Simulation summary

With MS2, we obtain for a nanosheet of P-gold(I) bromide (2L) an average electron effective mass of 0.84 m_0. In the lab, InTe (tetragonal, I4/mcm) shows an electron mass of 0.09 m_e. Calculations on InTe (indium monotelluride) (#160) with PBE+D3(BJ) (remark: doubtful: the gap is so narrow that the bands may be inverted) yield an average electron effective mass of 0.05 m_0. Calculations on CoAsP (P21) with PBE (remark: doubtful) yield an average electron effective mass of 1.18 m_0. With PBEsol, we obtain for Mg3Zn3Te2Se4 (#8) an average electron effective mass of 0.12 m_0. Calculations on GaIn2P2As (#8) with PBE+D3(BJ) yield an average electron effective mass of 0.04 m_0. With r²SCAN, we obtain for Na3Y3Se2S4 (P-1) (remark: doubtful) an average electron effective mass of 0.55 m_0. Calculations on InAlO3 (#161) with LDA yield an average electron effective mass of 0.30 m_0. Calculations on SnGe2SiO8 (P2) with r²SCAN yield an average electron effective mass of 0.24 m_0. With mBJ, we obtain for ThSe2S (Pm) (remark: doubtful) an average electron effective mass of 0.49 m_0. With AM05, we obtain for Sc4InN5 (#87) an average electron effective mass of 0.56 m_0. With r²SCAN, we obtain for Na2Mg2SbP (#8) an average electron effective mass of 0.17 m_0. With LDA, we obtain for a nanosheet of BN (boron nitride) (#187) (4L) an average electron effective mass of 0.53 m_0. Calculations on a nanosheet of CdSnI3Br (#8) (1L nanosheet) with LDA yield an average electron effective mass of 0.39 m_0. With r²SCAN+D3(BJ), we obtain for a nanosheet of monoclinic germanium arsenide (#12) (1L nanosheet) (remark: doubtful) an average electron effective mass of 0.24 m_0. With PBE, we obtain for In2Ga2AlAs5 (Imm2) (remark: doubtful: the gap is so narrow that the bands may be inverted) an average electron effective mass of 0.02 m_0. With PBEsol+D3, we obtain for a nanosheet of Sb2Se3 (antimony selenide) (#62) (1L nanosheet) (remark: doubtful) an average electron effective mass of 0.17 m_0. With LDA, we obtain for a nanosheet of orthorhombic germanium monosulfide (#62) (2L) (remark: doubtful) an average electron effective mass of 0.28 m_0. Calculations on PbSbAsO6 (P312) with PBE yield an average electron effective mass of 0.37 m_0. With PBE, we obtain for NaLiCuW2O8 (#1) an average electron effective mass of 1.31 m_0. With r²SCAN+D3(BJ), we obtain for In2Ga4Se3S3 (#8) an average electron effective mass of 0.19 m_0. Calculations on Mg4Ge2SnSiN8 (#1) with PBEsol yield an average electron effective mass of 0.26 m_0. With LDA, we obtain for SnS2 (tin disulfide) (#43) (remark: doubtful: it relaxed to a cell whose proportions differ from the given one's by over 8%) an average electron effective mass of 0.23 m_0. With PBEsol, we obtain for LiAgMgC2O6 (#1) an average electron effective mass of 0.87 m_0. With PBEsol+D3, we obtain for BeCd4Se2Te3 (#8) an average electron effective mass of 0.07 m_0. Calculations on InB2Al3P6 (Cm) with rSCAN yield an average electron effective mass of 0.35 m_0. Calculations on Cu2SO4 (Fddd) with r²SCAN+D3(BJ) yield an average electron effective mass of 0.82 m_0. Calculations on MgCd2ZnO4 (#38) with PBEsol yield an average electron effective mass of 0.14 m_0. With PBEsol, we obtain for HfSn2N4 (#11) an average electron effective mass of 0.29 m_0. Calculations on Ba4I7Cl (#6) with LDA yield an average electron effective mass of 0.54 m_0. Calculations on Mo2SSe3 (#11) with GLLB-SC (remark: doubtful) yield an average electron effective mass of 0.58 m_0. Calculations on InAlSbP (#8) with LDA yield an average electron effective mass of 0.08 m_0. Calculations on NaAg3I4 (#215) with RPBE yield an average electron effective mass of 0.27 m_0.